Calculated properties

In0.68Ge0.19Zn0.13O1.53 glass by r²SCAN+rVV10 (remark: a learned potential made the glass) → density 6.34 g/cm³
Zn0.46In0.31Zr0.23O1.385 glass by r²SCAN+rVV10 (remark: a learned potential made the glass) → Cahill-Pohl minimum thermal conductivity at 300 K 0.96 W/(m K), Cahill-Pohl minimum thermal conductivity at high temperature 1.1 W/(m K), longitudinal speed of sound 5.25 km/s, transverse speed of sound 2.61 km/s